Calculations on neutral antisite titanium on the tungsten sublattice (site 1 of 2) in TiWN2 (space group #156) (32-atom cell) with HSE03 yield a density of states within about 0.4 eV of the Fermi level of 0.457 states/eV per atom.